Computed values

| Formula | System | Theory | Remark | log10 of the desorption rate constant in s⁻¹ at 200 °C | log10 of the desorption rate constant in s⁻¹ at 300 °C | log10 of the desorption rate constant in s⁻¹ at 400 °C |
|---|---|---|---|---|---|---|
| AlBr on Mo(111) | - | detailed balance with unit sticking on RPBE//rev-vdW-DF2 | the same calculation in rev-vdW-DF2 missed its lab check on binding energies; some starts fell apart, so it may be short-lived | -16.6 | -10.9 | -7.0 |
| Ru(EtCp)(dmpd) adsorbed on Ru(10-15) | dmpd: 2,4-dimethylpentadienyl | detailed balance with unit sticking on r2SCAN+rVV10//rev-vdW-DF2 | the same calculation in rev-vdW-DF2 missed its lab check on binding energies | -32.5 | -23.8 | -17.7 |
| SiBr₂Cl₂ on Si-terminated hexagonal MoSi₂(101̄1) | - | detailed balance with unit sticking on rev-vdW-DF2 | this method missed its lab check on binding energies | 12.3 | 13.0 | 13.5 |